First-principles data

When Th2Pd(001) in #140 is calculated with r²SCAN, the surface energy σ is 1.29 J m⁻².